Simulation summary

r²SCAN+rVV10 gives the (130) surface of CsLaZnTe3 (Cmcm) a surface energy σ of 0.33 J m⁻².

r²SCAN+rVV10 predicts that a (211)-oriented surface of tetragonal As4GeSiZn2 (I-4, no. 82) has a surface energy σ of 0.95 J m⁻².

DFT (r2SCAN) predicts that a (010)-oriented surface of orthorhombic Co2La2Mg (Cmmm, no. 65) has a surface energy σ of 0.69 J m⁻².

DFT (r2SCAN) gives the (310) surface of Fe13Ge3 (Pm-3m) a surface energy σ of 2.03 J m⁻².

DFT (r2SCAN) predicts that a (010)-oriented surface of orthorhombic HfO4Sn (Cmmm, no. 65) has a surface energy σ of 1.40 J m⁻².

DFT (r2SCAN) gives a (011)-oriented surface of orthorhombic In4Pt4Sr3 (Immm, no. 71) a surface energy σ of 0.77 J m⁻².

DFT (r2SCAN) gives the (112) surface of TiIrSi (Pnma) a surface energy σ of 2.20 J m⁻².

DFT (r2SCAN) gives a (112)-oriented surface of orthorhombic CsO6TaW (Imma, no. 74) (remark: perhaps lowered by a distortion) a surface energy σ of 1.06 J m⁻².

DFT (r2SCAN) predicts that a (001)-oriented surface of orthorhombic Al2Ba5Si2 (Immm, no. 71) has a surface energy σ of 0.29 J m⁻².

DFT (r2SCAN) gives a (21-30)-oriented surface of C40 Si2Ta a surface energy σ of 2.36 J m⁻².

r²SCAN+rVV10 gives a (31-1)-oriented surface of monoclinic N2O2S2Se (C2/c, no. 15) a surface energy σ of 0.18 J m⁻².

r²SCAN+rVV10 predicts that a (115)-oriented surface of orthorhombic Ce2CoCuGe4 (Amm2, no. 38) has a surface energy σ of 1.40 J m⁻².

DFT (r2SCAN) gives a (001)-oriented surface of tetragonal GeNbSb (P4/nmm, no. 129) a surface energy σ of 0.94 J m⁻².

r²SCAN+rVV10 predicts that a (001)-oriented surface of orthorhombic Ca2NO3P (Pnma, no. 62) has a surface energy σ of 1.22 J m⁻².

DFT (PBEsol) gives a (001)-oriented surface of monoclinic SbSe15Zn16 (Cm, no. 8) a surface energy σ of 0.36 J m⁻².

DFT (r2SCAN) predicts that a (100)-oriented surface of tetragonal CdGe2Y2 (P4/mbm, no. 127) has a surface energy σ of 1.14 J m⁻².

DFT (r2SCAN) gives a (100)-oriented surface of cubic InMg3N (Pm-3m, no. 221) a surface energy σ of 0.76 J m⁻².

DFT (r2SCAN) predicts that a (10-1)-oriented surface of triclinic Al8FeO28Si7 (P1, no. 1) has a surface energy σ of 1.10 J m⁻².

r²SCAN+rVV10 predicts that a (110)-oriented surface of monoclinic Cu2HgSe2SiTe2 (C2, no. 5) has a surface energy σ of 0.50 J m⁻².

RPBE gives the (213) surface of BaRu4Sn6 (I-42m) a surface energy σ of 0.92 J m⁻².

r²SCAN+rVV10 predicts that a (111)-oriented surface of cubic O3Y2 has a surface energy σ of 1.23 J m⁻². In the lab, O3Y2 (cubic, Ia-3) shows a mean surface energy of 1.66 J/m² (surface enthalpy).

DFT (r2SCAN) predicts that a (10-11)-oriented surface of hexagonal GePdSc (P-62m, no. 189) has a surface energy σ of 1.58 J m⁻².

DFT (r2SCAN) gives a (111)-oriented surface of orthorhombic Cd2O4Pb (Pbam, no. 55) a surface energy σ of 0.91 J m⁻².

DFT (r2SCAN) gives a (0001)-oriented surface of rhombohedral Ga3NbZn3 (R-3m, no. 166) a surface energy σ of 1.07 J m⁻².

DFT (r2SCAN) predicts that the (310) surface of Ag2CdGeS4 (Pna21) (remark: perhaps lowered by a distortion) has a surface energy σ of 0.33 J m⁻².

DFT (r2SCAN) gives a (001)-oriented surface of triclinic FeIn17Mo3O36 (P1, no. 1) a surface energy σ of 0.74 J m⁻².

DFT (r2SCAN) gives a (113)-oriented surface of tetragonal Ge3Sn (P-4m2, no. 115) a surface energy σ of 0.88 J m⁻².

r²SCAN+rVV10 predicts that the (111) surface of Cu (Fm-3m) has a surface energy σ of 1.89 J m⁻². Measurements on Cu (Fm-3m) find a mean surface energy of 1.67 J/m² (solid-vapour, used for boundary data at 1065 C).

r²SCAN+D4 gives a (10-11)-oriented surface of rhombohedral Ga2I6Zr (R-3, no. 148) a surface energy σ of 0.15 J m⁻².

DFT (r2SCAN) gives a (151)-oriented surface of orthorhombic InMgSc3 (Cmcm, no. 63) a surface energy σ of 1.19 J m⁻².

DFT (r2SCAN) gives a (312)-oriented surface of monoclinic Mg2S4SeZn3 (Cm, no. 8) a surface energy σ of 0.57 J m⁻².

DFT (r2SCAN) predicts that a (1-11)-oriented surface of triclinic B2BaGe2Na4O30Si10 (P-1, no. 2) (remark: may be polar) has a surface energy σ of 1.25 J m⁻².